[HSE06] 4H-CSi, defect pair of an Al substitutional on Si and an Al substitutional on Si, 4H polytype, charge -1, spin 1/2, on the hexagonal site of Si and the hexagonal site of Si, about Cs symmetry, nucleus: Si with 4 C at 1.87 to 1.90 Å, 4.77 Å from the atom with the most spin, mean of 2 alike (remark: rough, as it's sensitive to the k-mesh; the isotropic part lacks core polarization): A_iso(²⁹Si) = 16.2 MHz, anisotropic ²⁹Si hyperfine constant b (A∥ = a + 2b) = -3.08 MHz